Simulation summary

compound  space group  case  functional  remark  result
CsLi2Cl3  P-4m2  on the lattice of CsLi2Br3  hybrid DFT (HSE06)  -  calculated minimum direct band gap 6.118 eV; polycrystalline shear modulus in the Voigt-Reuss-Hill approximation 5.90 GPa; E_Hill 14.49 GPa; elastic stiffness constant C11 22.02 GPa; elastic stiffness constant C12 0.15 GPa; elastic stiffness constant C13 4.66 GPa
Fe-Cu compound Fe3Cu4  R3  (10-10) biaxial strain, ε = +1.5%  HSE12  -  calculated energy band gap 0.00 eV
La2Cu2O5 (lanthanum copper oxide)  Pbam  ε_biax = +2.4% in the (001) plane, all other strains zero  MACE-MPA-0 (machine-learned potential)  -  energy difference ΔE with respect to the unstrained lattice 10.61 meV atom⁻¹; average in-plane stress (tensile positive) 5.189 GPa
C12H8Br2AuN4  P-1  at 2.5 GPa  rVV10  -  mean atomic volume 11.2 Å³ per atom
C12H10O2  P2_1/c  -  BEEF-vdW  -  calculated minimum direct band gap 2.487 eV
La3CuTiS7 (lanthanum copper titanium sulfide)  P6_3  -  DFT (r2SCAN)  -  formation energy -2.05 eV atom⁻¹
As1 In7 Sb6  I-4m2  -  hybrid DFT (HSE06)  -  mean atomic volume 34.1 Å³ per atom
ordered Mg0.75Zn0.125Cd0.125Rh  Cmmm  -  DFT (r2SCAN)  -  formation energy -0.43 eV atom⁻¹
Cu2 Ge1 Hg1 Se2 Te2  C2  -  hybrid DFT (HSE06)  doubtful  calculated minimum direct band gap 0.407 eV
MgZnCu2N (magnesium zinc copper nitride)  P4/mmm  -  MACE-MPA-0 (machine-learned potential)  doubtful: it relaxed to a cell whose proportions differ from the given one's by over 8%  formation energy 0.25 eV atom⁻¹
Sr-Pt-Ga-Al compound SrPt2GaAl  I-4m2  -  BLYP  -  electronic DOS in a window of about ±0.2 eV centered on the Fermi energy 0.464 states/eV per atom
Hf-Zr-Ga-Bi compound Hf3Zr3GaBi2  P-62m  (11-20) biaxial strain, ε = +3%  MACE-MPA-0 (machine-learned potential)  -  energy difference ΔE with respect to the unstrained lattice 18.99 meV atom⁻¹; average in-plane stress (tensile positive) 4.412 GPa